r2SCAN+SOC predicts that monoclinic Rb3LuF6 [C2/m] (remark: doubtful: it includes the strain energy of another functional's geometry) has a formation energy per atom of -3.54 eV atom⁻¹.